Compound, System, Method, Cl–Si internuclear separation for the bond holding it to the surface before the recoil is applied [Å], Initial Bader charge of the Cl recoil atom [e]
Si0.5Ge0.5(100)-(2×1):Cl surface with one Cl bonded to each dimer atom, "recoil ejection of Cl from the surface, Cl recoil perpendicular to and away from the surface, site 0.11 Å below the outermost atom, 1 Cl–Si surface bond, cell area 1.22 nm², 0 K", DFT-r2SCAN, 2.04, -0.73